{"formula": "InGa2AlP4", "sg": "P3m1, trigonal", "xc": "PET-MAD-S 1.6 (machine-learned potential)", "formation energy from the elements [eV/atom]": -0.51}
{"formula": "Sr2PbSe3", "sg": "P-3m1, trigonal", "xc": "PET-OMat-S (machine-learned potential)", "Tr(κL)/3 at 300 K [W/mK]": 1.443, "κ_lat ⊥ c at 300 K [W/mK]": 1.507, "lattice thermal conductivity κL along c at 300 K [W/mK]": 1.315, "directionally averaged lattice thermal conductivity at 300 K without isotope scattering [W/mK]": 1.452}
{"formula": "MnAl", "sg": "P4/mmm", "case": "at 10 GPa", "xc": "hybrid DFT (HSE06)", "remark": "doubtful", "mean atomic volume [Å³ per atom]": 13.5}
{"formula": "Be2Zn3CdSe2Te4", "sg": "C2", "xc": "DFT (r2SCAN)", "remark": "without LO-TO splitting", "highest optical phonon frequency at Γ [cm^-1]": 458}
{"formula": "Al2STe2", "sg": "Imm2, orthorhombic", "xc": "HISS", "bulk elastic modulus [GPa]": 25}
{"formula": "MgRhCuZn", "sg": "Pmmm, orthorhombic", "xc": "HISS", "N(E) within ~0.2 eV of EF [states/eV per atom]": 0.212, "mean carrier speed at the Fermi energy [10⁵ m/s]": 8.026}
{"formula": "V2RhC", "sg": "R-3m, rhombohedral", "xc": "DFT (r2SCAN)", "unit-cell parameter a [Å]": 2.848, "lattice parameter c [Å]": 19.45, "D_calc [g/cm^3]": 7.905, "average nearest-neighbor distance [Å]": 2.165}
{"formula": "Mg7BeSe8", "sg": "P3m1, trigonal", "xc": "DFT (r2SCAN)", "formation energy from the elements [eV/atom]": -1.38}
{"formula": "Cu3Si2", "sg": "R-3m, rhombohedral", "case": "+1.12% [0001]/[1-100] shear strain", "xc": "optB88-vdW", "N(E) within ~0.2 eV of EF [states/eV per atom]": 0.270}
{"formula": "Y2Cl2I3Br", "sg": "P1, triclinic", "xc": "r2SCAN+D3(BJ)", "remark": "without LO-TO splitting", "highest optical phonon frequency at Γ [cm^-1]": 258}
{"formula": "InGaAs2", "sg": "R3m", "xc": "DFT (r2SCAN)", "D_calc [g/cm^3]": 5.419, "average nearest-neighbor distance [Å]": 2.515, "unit-cell parameter a [Å]": 4.163, "lattice parameter c [Å]": 40.97, "mean bond length between the As site and its 4 nearest neighbours [Å]": 2.554}
{"formula": "In3PAs2", "sg": "I-4m2, tetragonal", "xc": "DFT (PBEsol)", "wavenumber of the lowest-lying optical phonon at the Brillouin zone centre (negative if imaginary) [cm^-1]": 48.58, "Tr(κL)/3 at 300 K [W/mK]": 25.84, "κ_lat ⊥ c at 300 K [W/mK]": 27.36, "lattice thermal conductivity κL along c at 300 K [W/mK]": 22.80, "directionally averaged lattice thermal conductivity at 300 K without isotope scattering [W/mK]": 25.90}
{"formula": "CdHgTeSe", "sg": "Cm, monoclinic", "case": "in the unit cell of MgHgTeSe", "xc": "DFT (r2SCAN)", "average nearest-neighbor distance [Å]": 2.676, "mean bond length between the Cd site and its 4 nearest neighbours [Å]": 2.702}
{"formula": "In3GaAs3Sb", "sg": "R3m, rhombohedral", "xc": "DFT (r2SCAN)", "wavenumber of the lowest-lying optical phonon at the Brillouin zone centre (negative if imaginary) [cm^-1]": 35.37}
{"formula": "RbNa2As", "sg": "Fm-3m", "xc": "TASK", "harmonic average of the effective mass of holes over crystal directions [mₑ]": 0.517}
{"formula": "Sc2AlN3", "sg": "I4/mmm, tetragonal", "case": "ε_[001] = +2.25%, uniaxial", "xc": "PBE0-1/3", "calculated Eg [eV]": 2.75}